| Formula | Case | Functional | Remark | Result |
|---|---|---|---|---|
| O vacancy in the vicinity of the a-InGaZn₄O₇/a-Al₂O₃ interface | 3.7 Å into the amorphous InGaZn4O7 from interface 1, at a site bonded to 1 In + 3 Zn | r2SCAN | one site in one model; one charge is only metastable; the glass itself may hold the carrier; not converged with the cell's size; a lower structure may be missing; the same calculation in HSE06 missed its lab check | thermodynamic transition level ε(+2/+1) relative to the valence band maximum of amorphous InGaZn₄O₇ 1.39 eV |
| oxygen vacancy with 2 incorporated hydrogen atoms near the interface of amorphous HfO₂ on amorphous InGaZn₄O₇ | 0.6 Å into the amorphous InGaZn4O7 from interface 1 | HISS | one site in one model; the glass itself may hold the carrier; the passivant doesn't stay bonded at the defect; a nearby site is lower; a lower state of another sort isn't counted; the same calculation in HSE06 missed its lab check | thermodynamic transition level ε(+4/+2) relative to the valence band maximum of amorphous InGaZn₄O₇ 2.68 eV |